1. GaAlP2 in Cm, no. 8, Cm atomic arrangement with 56% mixed pairs: r²SCAN total energy minus that of the Cm configuration in which 44% of pairs are unlike 0.658 meV atom⁻¹
2. Cd2SSe in Cm, no. 8, Cm atomic arrangement with 56% mixed pairs: r²SCAN total energy minus that of the Cm configuration in which 44% of pairs are unlike -1.777 meV atom⁻¹
3. SnSi2Ge3 in Cm, no. 8, Cm atomic arrangement with 50% mixed pairs: PBEsol total energy minus that of the Cm configuration in which 44% of pairs are unlike -12.22 meV atom⁻¹
4. GaAl2N3 in Cm, no. 8, Cm atomic arrangement with 50% mixed pairs: PET-OMat-S (machine-learned potential) total energy minus that of the Cm configuration in which 44% of pairs are unlike -2.213 meV atom⁻¹
5. In2AlSb3 in Cm, no. 8, Cm atomic arrangement with 39% mixed pairs: PET-OMat-S (machine-learned potential) total energy minus that of the Cm configuration in which 44% of pairs are unlike -3.103 meV atom⁻¹